strontium copper aluminum nitride (SrCuAlN) [P4/nmm, no. 129] was studied in PET-MAD-S 1.6 (machine-learned potential), where its bulk modulus equals 81 GPa. Within DFT-r2SCAN, the Zr-V-Pt-Ga compound ZrVPt<sub>4</sub>Ga<sub>2</sub> [P-3m1, no. 164] (superlattice period 2 + 2) is found to have a bulk modulus of 202 GPa. Within PET-OMat-S (machine-learned potential), NbMnNi2 [I4/mmm] is found to have a bulk modulus of 123 GPa. Within MACE-MPA-0 (machine-learned potential), BeHgSiGeAs4 [I-4] (1 + 1 superlattice) is found to have a bulk modulus of 67 GPa. Within DFT-PBEsol, the Ta-Nb-Co compound TaNbCo [P4/nbm, no. 125] (superlattice period 2 + 2) is found to have a bulk modulus of 227 GPa. the Hf-Co-Zn compound HfCo<sub>4</sub>Zn [F-43m, no. 216] was studied in DFT-PBEsol, where its bulk modulus equals 203 GPa. AgAuF<sub>2</sub>O<sub>4</sub>Sr<sub>4</sub> [C2/m, no. 12] was studied in DFT-PBEsol, where its bulk modulus equals 58 GPa. the Mo-Co-Ni compound Mo<sub>2</sub>CoNi [Pmm2, no. 25] was studied in DFT-PBEsol, where its bulk modulus equals 275 GPa. Within SevenNet-0 (machine-learned potential), zirconium chromium vanadium carbide (ZrCrV<sub>4</sub>C<sub>2</sub>) [C2/m, no. 12] (superlattice period 2 + 2) is found to have a bulk modulus of 202 GPa. rubidium scandium selenide (RbScSe<sub>2</sub>) [R3m, no. 160] was studied in PET-OMAD-S (machine-learned potential), where its bulk modulus equals 41 GPa. the Sc-Hf-Ru-Co compound ScHfRuCo [P4mm, no. 99] was studied in SevenNet-l3i5 (machine-learned potential), where its bulk modulus equals 155 GPa. In the lab, MgO (periclase, Fm-3m) shows a bulk modulus of 160 GPa (isothermal). wurtzite magnesium oxide was studied in DFT-HSE06, where its bulk modulus equals 123 GPa. magnesium zinc oxide (MgZnO<sub>2</sub>) [P3m1, no. 156] (superlattice period 1 + 1) was studied in optB86b-vdW, where its bulk modulus equals 129 GPa. Ag<sub>4</sub>GeS<sub>2</sub>SiTe<sub>4</sub> [Cm, no. 8] (superlattice period 1 + 1) was studied in PET-OMat-S (machine-learned potential), where its bulk modulus equals 39 GPa. Within DFT-PBEsol, ytterbium palladium platinum antimonide (Yb<sub>2</sub>PdPtSb<sub>2</sub>) [P-4m2, no. 115] (superlattice period 1 + 1) is found to have a bulk modulus of 91 GPa. Within DFT (LDA), Co<sub>2</sub>FeGa<sub>2</sub>Ir<sub>2</sub>Zn [P4mm, no. 99] (superlattice period 1 + 1) is found to have a bulk modulus of 246 GPa. Within rigid-ion Morse (force field), O<sub>8</sub>Si<sub>2</sub>SnZr [I-4, no. 82] (superlattice period 1 + 1) is found to have a bulk modulus of 232 GPa. the Ni-Mn-Fe compound Ni<sub>2</sub>MnFe [P4/mmm, no. 123] (superlattice period 1 + 1) was studied in MEAM (force field) (remark: not the ground state), where its bulk modulus equals 169 GPa. Within PET-OMat-S (machine-learned potential), the Hf-Zr-Cu-Sn compound HfZrCu<sub>2</sub>Sn<sub>4</sub> [P4mm, no. 99] is found to have a bulk modulus of 92 GPa. the Ti-Rh-Cu-Ni compound TiRhCu<sub>2</sub>Ni<sub>2</sub> [Imm2, no. 44] (superlattice period 1 + 1) was studied in DFT-HSE06, where its bulk modulus equals 189 GPa. Hg<sub>2</sub>SSe [P-4m2, no. 115] (superlattice period 2 + 2) was studied in DFT-PBEsol, where its bulk modulus equals 55 GPa. Al<sub>2</sub>InPSb<sub>2</sub> [Imm2, no. 44] was studied in PET-OMat-S (machine-learned potential), where its bulk modulus equals 52 GPa. Within MACE-MPA-0 (machine-learned potential), Fe<sub>2</sub>Li<sub>2</sub>NbSn<sub>2</sub>Ta [Pmn2<sub>1</sub>, no. 31] (superlattice period 2 + 2) is found to have a bulk modulus of 176 GPa. Within PET-OMat-S (machine-learned potential), TiNbPt2Si2 [P21/c] (2 + 2 superlattice) is found to have a bulk modulus of 202 GPa.